{"formula": "hydroxylated monoclinic ZrO2(-111), with 4.5 bridging OH per nm²", "case": "surface Zr atom (bonded to 6 O, and to N of the adsorbate; 1.1 Å below the adsorbate-free surface's top heavy atom) beside intact adsorbed Zr(NMe2)4, coverage 0.75 per nm²", "xc": "PBEsol ΔSCF on r2SCAN+rVV10 geometries", "remark": "its lab check passed, but had no case like this; its calibration, in a metal, may not carry over; a bond of the surface opens; less sure for a transition metal in a compound", "Zr 3d5/2 core-level binding energy (CLBE, from the surface's pre-adsorption vacuum level, aligned to one measured peak) [eV]": 186.00}